Computed values

## initially bare monoclinic HfO2(-111), after replacing 3.1 O per nm² by 2 Br each, 1.31 nm² cell
r²SCAN+rVV10 results
mean Bader charge (added Br bonded to 2 Hf): -0.64 e
mean Br-Hf bond length (added Br bonded to 2 Hf): 2.782 Å

## dissociation of H from adsorbed SiH₂OC(CH₃)(CHC(CH₃)(O)), leaving SiHOC(CH₃)(CHC(CH₃)(O))* with H* also adsorbed, at Ir(211)
rev-vdW-DF2 results
remark: not checked against measurements; a pose with a barely broken bond is lower
reaction energy (each species adsorbed separately): -1.31 eV

## underdense amorphous InGaZnO₄ of density 4.75 g/cm³, Ga atom (neighbours O at 1.82, 1.83, 1.85 and 1.88 Å; nearest metal Ga at 2.85 Å; 4.77 Å from the defect) at an O vacancy holding one H (charge 0; as H on metal; the missing O was bonded to 2 In and 1 Ga; nearest metals Ga at 1.7 Å, In at 2.7 Å, Zn at 3.3 Å, Ga at 3.3 Å and In at 3.4 Å)
HSE06 on r²SCAN geometries results
remark: not checked against measurements; a learned potential made the glass; this method's Ga and In couplings were 30 to 70% too small in two measured radicals; the isotropic part lacks core polarization
isotropic ⁶⁹Ga hyperfine coupling: 44.7 MHz
principal ⁶⁹Ga hyperfine value (smallest in size): 42.4 MHz
principal ⁶⁹Ga hyperfine value (middle in size): 42.8 MHz
principal ⁶⁹Ga hyperfine value (largest in size): 48.9 MHz

## Ni solute at the Rh Σ5(210)[001] STGB (fcc), substituting for Rh, 1.24 solute atoms per nm²
r²SCAN results
shortest Ni-Rh distance: 2.33 Å
Bader charge of the Ni solute: 0.21 e
expansion normal to the boundary, relative to the clean one: -0.04 Å

## Mo(100) + 7.6 N/nm² (adsorbed on the bare surface), 0.79 nm² cell
r²SCAN+rVV10 results
remark: from a provisional projection; r2SCAN+rVV10's magnetism here may be an artefact
mean ICOHP of the intact back bonds to Mo before the modification (surface Mo bonded to 1 N of the added atoms): -2.10 eV
mean ICOHP of the intact back bonds to Mo after the modification (surface Mo bonded to 1 N of the added atoms): -1.81 eV

## gas-phase dissociation HfMeCl → HfCl + CH3
ωB97M-V//ωB97X-D3(BJ) results
remark: not checked against measurements
bond dissociation energy at 0 K: 3.07 eV

## gas-phase reaction GeMe4 + H2O → GeMe3(OH) + CH4
ωB97M(2)//PBE0-D3(BJ) results
remark: not checked against measurements; the barrier from the reactants' complex may be much higher
activation enthalpy at 298 K (one step, from separated reactants): 211.3 kJ/mol

## the reaction TaCp(CO)4* → Ta(CO)4* + (Cp)* on Si-terminated TaSi2(10-12)
harmonic transition-state theory on RPBE//rev-vdW-DF2 results
remark: the surface itself rearranges; DFT didn't follow the whole path
log10 of the backward rate constant in s⁻¹ (300 °C, per site at unit coverages): -4.0
log10 of the reaction probability per collision from the gas (300 °C): -24.8

## germanium replacing one host atom in the outermost plane of the ruthenium (0001) surface
r²SCAN+rVV10 on rescaled rev-vdW-DF2 geometries results
remark: the same calculation in rev-vdW-DF2 missed its lab check on pure metals
substitution energy (Ge taken from solid Ge, Ru returned to solid Ru): -1.62 eV
segregation energy (from the like site 4.2 Å deep, negative if this site is favored): -1.85 eV

## Y-O bond breaking by OH⁻(aq) in Y₂O₃ modeled as an Y(OH)₂(H₂O)-OY(OH)₂(H₂O) cluster, 3 further explicit waters, etchant at 1 mol/L, hydrolysis
LC-ωPBE-D3(BJ)/SMD//B3LYP-D4 results
remark: this method missed its lab check; the change with temperature is unreliable; the metal has fewer neighbors than in many solids, so may react far more easily than its film; the metal may hold too few waters; ωB97M-V's barriers on metals are below measured ones; forms with a further bridge, which can be much lower, were left out
log10 of the Eyring rate per bond in s⁻¹ (80 °C, 1 mol/L of etchant): 8.1

## Ta at the coincidence interface of Mo(110) with Ta-terminated WC-type TaN(0001), one solute atom per 1.05 nm², matched at 15:14 surface cells, rotated by 0.4°, TaN strained by 1.4% and -0.7%
r²SCAN results
remark: this method missed its lab check; an idealized interface, with no sites tried inside the TaN; the host has moments that may be an artifact
Rice-Wang change in the work of separation per solute atom (negative if embrittling) (solute on the Mo fracture surface): -0.05 eV
change in the work of separation per area (solute on the Mo fracture surface): -0.01 J/m²

## SiO₂-covered Si(110), O atom (bonded to 2 Si at 1.58 to 1.80 Å with an angle of 132°; 0.0 Å from the defect's centre; 5.8 Å into the amorphous SiO2 from the interface) at an O dangling bond (backed by one Si) (charge -1; 5.8 Å into the amorphous SiO2 from the interface) in a stack
PBEsol ΔSCF on HSE06 geometries results
remark: atoms' shifts narrowly missed their lab check; one small model of the interface; atoms move off their sites
core-level O 1s binding-energy shift (relative to the same atom without the defect): -2.63 eV
initial-state part of the O 1s shift (relative to the same atom without the defect): -1.93 eV
final-state (screening) part of the O 1s shift (relative to the same atom without the defect): -0.70 eV

## otherwise clean pseudomorphic Si₀.₅Ge₀.₅(001)-2×1 on Si (−2.0% in-plane strain), reaction H* + H* → H2(g) (recombinative desorption) at the two atoms of one dimer (Ge-H and Ge-H), 2.36 nm² cell
HSE06-D3(BJ)//r²SCAN+rVV10 results
remark: not checked against measurements; one random arrangement of the alloy; other bonds change too; the surface rearranged as it relaxed
reaction energy (to the separated products): 1.19 eV
reaction energy (to the adsorbed products, before desorption): 1.08 eV
desorption energy of the gaseous product: 0.11 eV

## O vacancy in amorphous In–Ga–Zn–O with a cation ratio In:Ga:Zn of 1:1:4, mean over 3 sites with 1 In + 3 Zn around the O site
HSE results
remark: a learned potential made the glass; not checked against measurements; the RPA puts such levels lower in energy; some of its traps are shallow in r2SCAN, and may ionise in a larger cell
transition level below conduction band (+2/0): 0.33 eV
transition level below conduction band (+2/0, after any downhill hop at each charge): 0.12 eV
transition level below conduction band (+2/0, with both charges kept at one site): 0.33 eV

## AlCl₃ on a Si(100)-(2×1) slab whose dimer atoms each carry one F, coverage 0.85 per nm², intact
RPA+rSE@PBEsol//r²SCAN+rVV10 results
remark: not checked against measurements; counts from the monomer, though the vapour can be largely dimers; at best metastable, as a reacted form is lower in r2SCAN+rVV10
adsorption energy (negative if bound): -1.05 eV

## F occupying the oxygen site in amorphous 5:1:6 In-Ga-Zn oxide, at an O site originally bonded to Zn at 1.99 Å, In at 2.05 Å, Zn at 2.12 Å, In at 2.31 Å, Fermi level at the conduction band minimum, against ½F2 and ½O2
HISS results
remark: a learned potential made the glass; not checked against measurements; one site in one model; includes a lasting rearrangement of the glass
formation energy (charge -1): 0.95 eV

## Mo3Al [Pm-3n], Ni on Mo's site
r²SCAN results
relaxation volume (216-site supercell): -3.3 Å³
distance from the defect atom to the nearest Mo atom: 2.49 Å
Bader charge of the Ni defect atom: -0.64 e

## polar Pca2₁ phase of HfO₂ with 12.5 cat.% Ti, (111) film at 0% biaxial strain, one quasi-random Hf28Ti4O64 cell
DFT-LDA results
remark: not checked against measurements
mean static permittivity (at fixed strain): 24.4
static permittivity normal to the film (at fixed strain): 24.5
mean optical permittivity: 5.48
static permittivity along the long axis a (at fixed strain): 22.0
static permittivity along b (at fixed strain): 27.3
static permittivity along the polar axis c (at fixed strain): 24.0

## non-crystalline In-Ga oxide of metal composition In:Ga = 1:5, Ga atom (bonded to 4 O; 3.25 Å from the defect) at an O vacancy holding two H (charge 0; as two H on metals; the missing O was bonded to 3 Ga; nearest metals Ga at 2.0 Å, Ga at 2.0 Å, Ga at 2.5 Å, Ga at 3.2 Å and Ga at 3.6 Å)
HSE06 on r²SCAN geometries results
remark: such values missed their lab check; a learned potential made the glass
quadrupole coupling C_Q of ⁷¹Ga: 14.2 MHz

## amorphous SiO₂ bearing 4.1 OH groups per square nanometer, O atom (in C4H10OSi; bonded to C and Si; accepting an H bond from O) of the adsorbed product of the step O-H* + O-Si(nPr)(OMe)2* → (O)2Si(nPr)(OMe)* + MeOH (earlier: Si(nPr)(OMe)3 binds at O-H and loses OMe as MeOH), coverage 0.69 per nm²
PBEsol ΔSCF on r²SCAN+rVV10 geometries results
remark: not checked against measurements; one small patch, and a learned potential made the glass; the surface is metastable, as it has a lower form; the product may have lower forms
core-level O 1s binding-energy shift (relative to O bonded to C and Si in gaseous Si(nPr)(OMe)3): 0.59 eV

## clean Ir(111) compared with amorphous SiO₂ with an OH density of 4.1 nm⁻², initial uptake of RuO4 with no inhibitor, precursor at 10 Pa
transition-state theory on r²SCAN+rVV10 (no better than guessing on published processes) results
remark: this method missed its lab check on sticking probabilities; first steps on ideal surfaces, not a film's selectivity; one patch of a glass that a learned potential made; the limits are for a further step that takes 1 s or no time; the slab has a lower form; this approach missed its lab check on selectivity; uptake on Ir(111) may be too high
lower limit of log10 of the uptake rate on Ir(111) over that on SiO2 (150 °C): 11.3
lower limit of log10 of the uptake rate on Ir(111) over that on SiO2 (250 °C): 10.0
lower limit of log10 of the uptake rate on Ir(111) over that on SiO2 (350 °C): 9.1
upper limit of log10 of the uptake rate on Ir(111) over that on SiO2 (150 °C): 23.4
upper limit of log10 of the uptake rate on Ir(111) over that on SiO2 (250 °C): 22.0
upper limit of log10 of the uptake rate on Ir(111) over that on SiO2 (350 °C): 21.1

## the gas-phase dissociative electron attachment e⁻ + TiMe2 → TiMe + CH3⁻
B2GP-PLYP-D3(BJ)//ωB97X-D3(BJ) results
remark: not checked against measurements
thermochemical threshold energy at 0 K: 2.71 eV

## ZrCl₄ on amorphous Al₂O₃ with 7.2 OH/nm², coverage 0.90 per nm², intact
RPBE-D3//r²SCAN+rVV10 results
remark: not checked against measurements; one small patch, and a learned potential made the glass; the surface is metastable, as it has a lower form; a bond of the surface opens
adsorption energy (negative if bound): -1.92 eV

## GaN(0001), with H on three in four of the top Ga atoms, surface Ga atom (bonded to 3 N; 0.5 Å below the surface's top heavy atom; one of 3 alike)
r²SCAN ΔSCF on r²SCAN+rVV10 geometries results
remark: its lab check passed, but had no case like this; the slab has an unscreened polarization field; its calibration, in a metal, may not carry over
core-level Ga 2p3/2 binding energy (from the vacuum level, calibrated to one measured line): 1123.48 eV